First-principles data

Q: What does MACE-MPA-0 (machine-learned potential) give for tetragonal Ta-Ru-Ni-Sn compound Ta2RuNiSn2 (I-42d)?
A: The formation energy from the elements is -0.1 eV/atom.